Compound	Space group	Case	Functional	Remark	Result
clean Mo(110)	-	band of the bend of CH bonded to two C and two Mo (mixed with the C-C stretch of CH bonded to two C and two Mo; the 6th highest in wavenumber of 7 such; 4 modes per cell) at the reacting site before the step C5H5* → C5H4* + H* (earlier: Cp is adsorbed alone), 1.1 nm² cell	rev-vdW-DF2	such values missed their lab check in r2SCAN+rVV10	ω_harm (intensity-weighted mean) 873 cm-1
Ru(0001)/w-AlN(0001)/Ru(0001) junction in short circuit	-	8 cation planes thick, hcp Ru strained to fit the film, abrupt single-domain model, with 1 N added for each outermost cation at its top interface, polarized toward the top interface	r2SCAN+rVV10	not checked against measurements	out-of-plane polarisation at the film centre normalised to the bulk value 100 %
hydroxylated hexagonal La2O3(0001) surface at a coverage of 10.0 OH nm⁻²	-	C atom (bonded to H and 2 C) of intact adsorbed hexafluoroacetylacetone (enol), coverage 0.83 per nm²	HSE06 ΔSCF on r2SCAN+rVV10 geometries	its lab check passed, but had no case like this; one of several forms of this termination; the surface is metastable, as it has a lower form; a bond of the surface opens; a little less sure, as it converged slowly	E_B(C 1s) (adsorbate-free surface E_vac = 0, calibrated to one experimental line) 287.86 eV
theta-aluminum oxide	-	Mg–Ga defect pair (MgAl–GaAl), charge +1, spin 1, on the Al site with 4 O at a mean 1.77 Å and the Al site with 6 O at a mean 1.93 Å, about C1 symmetry, nucleus: O with 3 Al at 1.77 to 1.87 Å, 5.03 Å from the atom with the most spin	PBEsol on HSE06 geometries	-	¹⁷O A_iso -3.67 MHz; ¹⁷O anisotropic hfi parameter (A∥ − a)/2 -6.04 MHz; ¹⁷O nuclear quadrupole coupling e²Qq/h 2.93 MHz; net unpaired spin inside the atomic Voronoi polyhedron 0.076 electrons
Ni3Si	Pm-3m	Br trapped at a vacancy of Si, Br next to 12 Ni	PBEsol on rescaled r2SCAN geometries	not checked against measurements; the small cell strains the interstitial, raising its energy	binding energy of interstitial bromine to the vacancy excluding ZPE (positive for attraction) 6.89 eV; zero-point-corrected vacancy binding energy E_bind of interstitial Br (ZPE from r2SCAN, positive when binding is favorable) 6.90 eV
H-covered diamond(111)	-	neutral P atom on C's site, 0.88 nm² cell	r2SCAN+rVV10	a carrier lies partly on the slab's underside; a state is metallic, and so sensitive to the k-mesh	mean length of the P atom's bonds to the host (in the second atomic layer) 1.72 Å; mean length of the P atom's bonds to the host (in the third atomic layer) 1.71 Å; mean length of the P atom's bonds to the host (in the fourth atomic layer) 1.69 Å; mean length of the P atom's bonds to the host (in the eighth atomic layer) 1.69 Å
MoO2Cl2 adsorbed on hydroxylated tetragonal SrTiO3(001), SrO-terminated, with 3.3 OH bridging two Sr and 3.3 lattice OH per nm²	-	coverage 0.83 per nm², intact	r2SCAN+rVV10	not checked against measurements; the real surface's reconstruction is left out; the surface is metastable, as it has a lower form; at best metastable, as a reacted form is lower in r2SCAN+rVV10	ΔE_ads (negative means binding) -3.43 eV
cubic Sc2O3	Ia-3	Ca on Sc's site next to a vacancy of Sc, in the lowest form on its migration path	GGA-PBEsol	the pair may not be bound; a rival form or path lies close; not checked against measurements	relaxation volume in charge state -4 with the Fermi level at the valence band maximum 19.3 Å³; relaxation volume for q = -4, E_F at the CBM 15.4 Å³
interstitial O near the polar-face SiO2/4H-SiC interfaces, model 3	-	2.8 Å into the amorphous SiO2 from interface 1, the Si face, (0001), of 4H-SiC against SiO2, bonded to 2 Si at charge 0, bonded to 2 Si at charge -2	HISS	one site in one model; the defect moves or rebonds away from this site; the same calculation in HSE06 missed its lab check	U_eff = E(q+1) + E(q−1) − 2E(q) at q = -1 0.84 eV
single H trapped at an O vacancy in amorphous In–Sb–O with an In:Sb cation ratio of 5:1	-	mean over sites	r2SCAN + transition-state theory	a learned potential made the glass; not checked against measurements; in r2SCAN it would probably ionise first at some sites	order of magnitude (log10) of the per-second rate of the lowest-barrier H hop among the metals at 100 °C, charge state +1 -9.6; order of magnitude (log10) of the per-second rate of the lowest-barrier H hop among the metals at 250 °C, charge state +1 -3.0; order of magnitude (log10) of the per-second rate of the lowest-barrier H hop among the metals at 400 °C, charge state +1 0.7
wurtzite AlN	P63mc	Ca on Al's site next to S on N's site, charge +1, spin 1/2, about Cs symmetry, nucleus: Ca with 4 N at 2.16 to 2.47 Å and 1 S at 2.47 Å, part of the defect, 2.18 Å from the atom with the most spin	HSE	the isotropic part lacks core polarization	isotropic ⁴³Ca hyperfine coupling a -12.7 MHz; anisotropic ⁴³Ca hyperfine constant b (A∥ = a + 2b) -9.56 MHz
ZB gallium arsenide	-	N–Cu defect pair (NAs–CuGa), charge -2	r²SCAN	such values missed their lab check, which had only other elements; one k-point can split like atoms by about 0.3 eV	initial-state Ga 2p core-level binding-energy shift relative to the perfect crystal, averaged over 3 atoms 2.5 Å from the defect center -0.24 eV; initial-state Ga 2p core-level binding-energy shift relative to the perfect crystal, averaged over 5 atoms 4.3 Å from the defect center -0.61 eV
Ni grown by thermal ALD on Ni(111) from Ni(dmap)2/H2	-	doses: 10 Pa for 2 s then 100 Pa for 10 s, with 5 s purges, dmap: 1-dimethylamino-2-propoxide	a mean-field microkinetic model on RPBE//rev-vdW-DF2 (worse than guessing on published processes)	this model missed its lab check; the model has no sink for the precursor's carbon, so any that stays limits growth; no growth of Ni; that may be false, as this functional puts deposition too far uphill	net growth per cycle of nickel at a deposition temperature of 100 °C 0.00 atoms/nm²; net growth per cycle of nickel at a deposition temperature of 200 °C 0.00 atoms/nm²; net growth per cycle of nickel at a deposition temperature of 300 °C 0.00 atoms/nm²; net growth per cycle of nickel at a deposition temperature of 400 °C 0.00 atoms/nm²
titanium nitride (TiN)	Fm-3m, No. 225	ordered alloy with Co substituting for 1 of 8 Ti atoms, neutral Ti7CoN8 cell of symmetry Fm-3m, in tension along [100], other stresses relaxed	r²SCAN	-	true stress at 1% tensile strain 4.69 GPa; true stress at 2.5% tensile strain 10.9 GPa; true stress at 5% tensile strain 19.0 GPa; true stress at 7.5% tensile strain 25.0 GPa; true stress at 10% tensile strain 29.1 GPa; true stress at 12.5% tensile strain 31.5 GPa
one Cs atom on free-standing monolayer 1H-MoTe2 with one Mo vacancy	-	-	r2SCAN+rVV10	not checked against measurements; assumes that the spin changes freely	barrier to cross the sheet from its landing position 4.19 eV
bond scission in adsorbed AlH(N(CH3)3) giving the adsorbates Al(N(CH3)3) and H on RuAl(110) with mixed Al/Ru termination	-	-	rev-vdW-DF2	this method puts whole depositions too far uphill	reaction energy E_rxn, non-interacting separate adsorbates 0.02 eV